Simulation summary

1. ScBi2FeO6 (R3): PET-OMat-S (machine-learned potential) second-order elastic constant C44 45.04 GPa, Poisson's ratio (Hill) 0.297, v_L (polycrystal) 4.702 km s⁻¹, polycrystalline shear wave velocity 2.527 km s⁻¹, θ_D from elastic constants 353.1 K
2. TiNbRu2 (Pmma), -1% biaxial strain in the (001) plane: DFT (PBE) lattice parameter a 4.378 Å, unit-cell parameter b 3.049 Å, c lattice constant 9.066 Å, calculated density 9.410 g/cm^3, mean distance to the closest neighbouring atom 2.641 Å, shortest Ru–neighbor distance in the first coordination shell 2.618 Å
3. SnSSe (P-3m1): r2SCAN+SOC density of states at the Fermi energy 0.376 states/eV per atom
4. Hg7ZnSe3Te5 (R3m), +2.25% biaxial strain in the (0001) plane, other dimensions held: Stillinger-Weber (force field) strain energy 10.29 meV atom⁻¹, mean in-plane stress σ_∥ (positive = tensile) 2.284 GPa
5. In3GaSe3S (P3m1), +0.75% biaxial strain in the (0001) plane: PBE+D3(BJ) atomic volume 27.7 Å^3/atom
6. Al2AsN (P4/mmm): PBE+D3(BJ) atomic volume 13.5 Å^3/atom
7. WC-type NbN, +1% uniaxial strain along [0001], other dimensions held: DFT (LDA) mean distance to the closest neighbouring atom 2.213 Å, shortest Nb–neighbor distance in the first coordination shell 2.213 Å, longest Nb–X distance (X = first-shell neighbor) 2.213 Å
8. ScAlO3 (Cm): rigid-ion Morse (force field) wavenumber of the lowest-lying optical phonon at the Brillouin zone centre (negative if imaginary) 97.73 cm⁻¹
9. ordered Si0.5Ge0.25Sn0.25 (Pmm2): PET-MAD-S 1.6 (machine-learned potential) (remark: without LO-TO splitting) ω_max(Γ) 454 cm⁻¹
10. PbNb2O6 (R3), +1% biaxial strain in the (0001) plane: PBE0@PBE computed bandgap 5.14 eV
11. SnOS (P4/nmm): optB88-vdW density of states within about 0.2 eV of the Fermi energy 0.508 states/eV per atom
12. WMoSTe3 (P3m1): DFT (LDA) computed lowest direct band-gap energy E_dir 0.720 eV